Computed values

compound  symmetry  system  functional  remark  surface energy [J/m2]  experiment
scandium aluminum indium nitride Sc4AlInN6  C2/m, No. 12  (010) facet, 14.1 Å film  PBEsol  -  2.73  -
Al3B2P2As3  R3m  (11-20) surface, 5.6 Å film  MACE-MPA-0 (machine-learned potential)  -  0.48  -
PbSi2Ge3 (100) surface  I-4m2, No. 119  4.1 Å film  PBE  -  0.60  -
indium aluminum nitride InAlN2  Pna2_1, No. 33  (100) facet, 5.8 Å film  PBE  -  1.44  -
monoclinic HfO2  P21/c  (001) surface, 7.8 Å film  PBEsol  -  1.65  -
iron nickel boride FeNiB2  Pmn2_1, No. 31  (010) facet, 5.1 Å film  LDA  doubtful: it includes the strain energy of another functional's geometry  3.20  -
TaNO  C2/m  (001) surface, 19.2 Å film  SevenNet-0 (machine-learned potential)  -  1.06  -
hafnium zirconium nitride Hf2Zr3N5  C2/m, No. 12  (100) facet, 4.6 Å film  r2SCAN+SOC  doubtful: it includes the strain energy of another functional's geometry  2.63  -
Fe (110) surface  Fm-3m, No. 225  12.0 Å film  PBE  doubtful: it includes the strain energy of another functional's geometry  3.18  Fe (Im-3m): mean surface energy = 2 J/m² (rounded value)
ecandrewsite (ZnTiO3)  -  (0001) facet, 14.1 Å film  rigid-ion Morse (force field)  -  0.98  -
MgZn4S5  Imm2  (100) surface, 7.6 Å film  r2SCAN+D4  doubtful: it includes the strain energy of another functional's geometry  0.66  -
HgZnS2  P3m1  (11-20) surface, 7.9 Å film  PET-OMat-S+D3(BJ) (machine-learned potential)  -  0.39  -
NiWO4  P2/c  (001) surface, 9.8 Å film  PBEsol  not the ground state  1.32  -
scandium aluminum nitride Sc3AlN4  C2/m, No. 12  (010) facet, 4.6 Å film  PBEsol  -  3.07  -
tungsten molybdenum nitride WMo3N2  Imm2, No. 44  (100) facet, 4.2 Å film  PBE  doubtful: it includes the strain energy of another functional's geometry  2.04  -
TiGeSi (010) surface  C2/c, No. 15  8.4 Å film  MACE-MPA-0 (machine-learned potential)  -  1.45  -